{"compound": "In4AuSbAs4", "space_group": "Imm2", "method": "MACE-MPA-0 (machine-learned potential)", "ΔE_f [eV atom⁻¹]": -0.15}
{"compound": "CsRbPb2STe2", "space_group": "#8", "method": "MACE-MPA-0 (machine-learned potential)", "remark": "doubtful: it relaxed to a cell whose proportions differ from the given one's by over 8%", "ΔE_f [eV atom⁻¹]": -0.72}
{"compound": "TiTa5C3", "space_group": "R3", "method": "SevenNet-0 (machine-learned potential)", "ΔE_f [eV atom⁻¹]": -0.66}
{"compound": "HfNb2Mo", "space_group": "#123", "method": "PET-OMAD-S (machine-learned potential)", "ΔE_f [eV atom⁻¹]": -0.03}
{"compound": "BaAg2SiSe4", "space_group": "#121", "method": "SevenNet-0 (machine-learned potential)", "ΔE_f [eV atom⁻¹]": -0.81}
{"compound": "RaSrSe2", "space_group": "R-3m", "method": "r2SCAN+SOC", "ΔE_f [eV atom⁻¹]": -2.29}
{"compound": "copper indium telluride", "space_group": "#31", "observed": "CuInTe2 (I-42d): formation enthalpy -0.2775 eV/atom", "method": "LDA", "remark": "doubtful: it includes the strain energy of another functional's geometry", "ΔE_f [eV atom⁻¹]": -0.16}
{"compound": "Nb2P3", "space_group": "P-6m2", "method": "MACE-MPA-0 (machine-learned potential)", "ΔE_f [eV atom⁻¹]": -0.77}